NH2/NH-terminated a-Si3N4 (4.3 NH2 nm⁻², 4.3 NH nm⁻²), N atom (bonded to 2 H and N, and to Si of the surface; donating an H bond to N) of intact adsorbed N2H4, adsorbate coverage of 0.86 per nm²; r2SCAN+rVV10 (remark: one small patch, and a learned potential made the glass; the surface is metastable, as it has a lower form); shortest N–H bond 1.01 angstrom; largest bond length d(N–H) 1.03 angstrom; internuclear distance of the nitrogen-nitrogen bond 1.44 angstrom; N(adsorbate)-Si(surface) bond distance 2.05 angstrom; H···N distance of the donated hydrogen bond 1.99 angstrom; height above the topmost non-hydrogen atom of the adsorbate-free surface -0.1 angstrom
(101) surface of α-cristobalite SiO2 with a single-silanol density of 4.9 nm⁻², N atom (in Cl3H2MoN; bonded to 2 H and Mo) of the adsorbed product of the step O-MoCl4* + NH3 → O-MoCl3(NH2)* + HCl (earlier: MoCl5 binds at O-H and loses Cl as HCl), adsorbate coverage of 0.61 per nm²; r2SCAN+rVV10 (remark: the product may have lower forms); shortest N–H bond 1.01 angstrom; largest bond length d(N–H) 1.02 angstrom; d_N-Mo 1.92 angstrom; height above the topmost non-hydrogen atom of the adsorbate-free surface 1.3 angstrom
Si(100)-(2×1), with one NH2 and one H on each dimer, and every NH2 on the same side of the row, surface N atom (bonded to 2 H and Si, and to Si of the adsorbate; donating an H bond to N; 0.1 Å below the adsorbate-free surface's top heavy atom) beside intact adsorbed SiHCl3, coverage 0.85 per nm²; r2SCAN+rVV10; shortest N–H bond 1.02 angstrom; largest bond length d(N–H) 1.03 angstrom; d_N-Si 1.83 angstrom; r(N_surf–Si_ads) 2.06 angstrom; H···N distance of the donated hydrogen bond 2.29 angstrom